Crystal; Space group; Theory; Remark; Result; measured
orthorhombic GaMg6Ge2; No. 71; r²SCAN; -; product of resistivity and electron mean free path along the least favourable axis 31.7 ×10⁻¹⁶ Ω m²; -
U3Ni4Si4; Immm; r²SCAN; -; density ρ 9.65 g/cm3; -
cubic ScLaF6; No. 225; r²SCAN; -; energy separation between the two highest valence bands 0.00 eV; -
orthorhombic MnOHCl; No. 62; r2SCAN+U+rVV10; -; ⟨μ_spin(Mn)⟩ including induced moments 5 Bohr magnetons; -
triclinic C16H18Cs2N4O12V2; No. 2; r2SCAN+rVV10; -; "modulus of rigidity 8.2 GPa; Young's modulus 21.5 GPa; Poisson's coefficient ν 0.31; density ρ 2.34 g/cm3; modulus of hydrostatic compression 15.6 GPa; AU 6.8"; -
NaNb3Cl8; R-3m; r²SCAN; -; "hole effective mass in the ab plane 4.7 m₀; hole effective mass along [001] 4.5 m₀"; -
monoclinic SmTl2P2S7; No. 15; r2SCAN+rVV10 shifted to the HSE06 gap; -; "long-wavelength index of refraction 2.42; ion-clamped dielectric constant 5.85; refractive index n (λ = 589 nm) 2.54; zero-frequency electronic birefringence Δn(0) 0.121; optical anisotropy Δn (589 nm) 0.137; Abbe number 15"; -
AlPaVO6; P312; r²SCAN; -; "average Bader charge of Al 2.59 e; average Bader charge of Pa 3.08 e; average Bader charge of V 2.21 e; average Bader charge of O -1.31 e"; -
orthorhombic Li3NaSi6; No. 62; r²SCAN; -; "stiffness coefficient c44 43.5 GPa; stiffness coefficient c55 47.5 GPa; stiffness coefficient c66 37.2 GPa"; -
monoclinic Rb12O5F2; No. 12; r2SCAN+rVV10; -; calculated band gap 1.23 eV; -
monoclinic Cr3KS5; No. 12; r²SCAN; -; K0 58 GPa; -
orthorhombic GdAsTe; No. 62; r2SCAN+rVV10; -; "Pugh's ductility index (B/G) 1.48; speed of longitudinal sound waves 4.13 km s⁻¹; speed of sound (transverse waves) 2.46 km s⁻¹; Debye-averaged speed of sound 2.72 km s⁻¹; Debye characteristic temperature 275 K; minimum lattice thermal conductivity κ_min 0.58 W/m-K"; -
RbMn3Sb5; P6/mmm; r2SCAN+rVV10; -; "average Bader charge of Rb 0.79 e; average Bader charge of Mn 0.38 e; average Bader charge of Sb -0.38 e"; -
hexagonal Al3IrCa3Ge2; No. 189; r²SCAN; -; "intraband plasma frequency 3.64 eV; RMS Fermi velocity 3.66 ×10⁵ m/s; electrical resistivity times electron MFP 16.9 ×10⁻¹⁶ Ω m²; minimum plasma frequency 2.93 eV; ωp,max 3.94 eV; resistivity scaling figure of merit ρλ for the best axis 15.4 ×10⁻¹⁶ Ω m²"; -
tetragonal CdMgS2; No. 115; r²SCAN; -; "average Bader charge of Mg 1.68 e; average Bader charge of Cd 0.93 e; average Bader charge of S -1.30 e"; -
rhombohedral AlYS3; No. 148; r²SCAN; -; "Y 4d orbital occupancy per atom 1.7; Al 3p orbital occupancy per atom 1.6; S 3p orbital occupancy per atom 4.8; normalized first moment of the occupied S 3p projected density of states about the VBM -1.97 eV"; -
orthorhombic Ca2Na3SbO6; No. 70; r²SCAN; -; "EFG tensor eigenvalue Vzz for Ca 3.35 ×10²¹ V/m²; Ca-site field-gradient asymmetry parameter 0.07; modulus of the calcium nuclear quadrupole coupling e²Qq/h 3.31 MHz; highest nuclear quadrupole resonance frequency of calcium 0.708 MHz; EFG tensor eigenvalue Vzz for Sb -1.89 ×10²¹ V/m²; Sb-site field-gradient asymmetry parameter 0.29"; -
tetragonal Pt5Ni; No. 123; r²SCAN; -; "modulus of rigidity 80.6 GPa; Young's modulus 219 GPa; Poisson's coefficient ν 0.36; density ρ 19.6 g/cm3; modulus of hydrostatic compression 255 GPa; AU 0.45"; -
tetragonal K2C2 (potassium carbide); No. 142; r²SCAN; -; "nearest-neighbour C–C distance 1.26 Å; K–C nearest-neighbor distance 3.01 Å"; -
rhombohedral Co12GdB6; No. 166; r²SCAN; metallic, and in good metals electrons carry most of the heat; "Pugh's ductility index (B/G) 1.81; speed of longitudinal sound waves 6.74 km s⁻¹; speed of sound (transverse waves) 3.80 km s⁻¹; Debye-averaged speed of sound 4.23 km s⁻¹; Debye characteristic temperature 588 K; minimum lattice thermal conductivity κ_min 1.7 W/m-K"; Debye temperature 480 K (calorimetric, fit over 80-250 K)
trigonal Cu2ScAs2; No. 164; r²SCAN; -; "average Bader charge of Sc 1.64 e; average Bader charge of Cu 0.23 e; average Bader charge of As -1.05 e"; -
monoclinic AmCs3O2Cl4; No. 15; r2SCAN+rVV10; -; "O 2p orbital occupancy per atom 4.4; normalized first moment of the occupied O 2p projected density of states about the VBM -3.74 eV; Cl 3p orbital occupancy per atom 5.6; normalized first moment of the occupied Cl 3p projected density of states about the VBM -2.29 eV"; -
TlPbF3; R3c; r2SCAN shifted to the HSE06 gap + SOC; -; "direct optical absorption onset E_onset at 1 μm⁻¹ 4.60 eV; calculated absorption onset relative to the band gap 0.18 eV; direct optical absorption onset E_onset at 10 μm⁻¹ 4.86 eV; direct optical absorption coefficient α at λ = 589 nm 0.00 per μm; ideal PCE at 0.5 μm absorber thickness (direct transitions only) 0.0 %"; -
orthorhombic MgTi2O10P2; No. 43; r²SCAN; -; "Ti 3d orbital occupancy per atom 2.0; normalized first moment of the occupied Ti 3d projected density of states about the VBM -3.19 eV; P 3p orbital occupancy per atom 1.0; normalized first moment of the occupied P 3p projected density of states about the VBM -5.19 eV; O 2p orbital occupancy per atom 5.0; normalized first moment of the occupied O 2p projected density of states about the VBM -2.71 eV"; -
triclinic In3Ag2Mg4; No. 2; r²SCAN; -; "volume-normalised absorption cross-section of a small spherical particle in water over 400–700 nm 7.5 μm²/μm³; volume-normalised absorption cross-section of a small spherical particle in water over 700–1350 nm 2.0 μm²/μm³"; -
monoclinic SnAu3Sb; No. 11; r2SCAN+rVV10; -; "Au–Sb nearest-neighbor distance 2.65 Å; Au–Sn nearest-neighbor distance 2.76 Å"; -
orthorhombic Ga2InRhSc3Ge2; No. 38; r²SCAN; -; "EFG tensor eigenvalue Vzz for Rh -3.19 ×10²¹ V/m²; Rh-site field-gradient asymmetry parameter 0.78; EFG tensor eigenvalue Vzz for In -13.2 ×10²¹ V/m²; In-site field-gradient asymmetry parameter 0.40; modulus of the indium nuclear quadrupole coupling e²Qq/h 247 MHz; highest nuclear quadrupole resonance frequency of indium 40.6 MHz"; -
hexagonal PdNiSr2P2; No. 187; r²SCAN; -; "Sr 4d contribution to N(EF) in states per eV per Sr atom 0.20; Ni 3d contribution to N(EF) in states per eV per Ni atom 1.35; Pd 4d contribution to N(EF) in states per eV per Pd atom 0.32; P 3p contribution to N(EF) in states per eV per P atom 0.53"; -
tetragonal CuMn3La2Ge4; No. 115; r²SCAN; -; formation enthalpy -0.62 eV per atom; -
tetragonal CrIn2MgF6; No. 139; r2SCAN+U; -; "average Bader charge of Mg 1.80 e; average Bader charge of In 0.94 e; average Bader charge of Cr 1.62 e; average Bader charge of F -0.88 e"; -
monoclinic InZn2TeO6; No. 15; r²SCAN; -; "effective hole mass along a direction 11° from the a axis 1.8 m₀; hole effective mass along the b axis 4.4 m₀; effective mass of holes at 11° to the ab-plane normal 8.7 m₀"; -
trigonal Rb2TeO3 (rubidium tellurite); No. 147; r²SCAN; -; "conduction-band density-of-states effective mass 1.9 m₀; conduction-band effective DOS at 300 K 6.8e+19 cm⁻³; E_CB2 − E_CB1 0.70 eV; hole effective mass mh* 3.7 m₀; mh* (DOS) 3.4 m₀; effective density of states in the valence band at 300 K 1.6e+20 cm⁻³"; -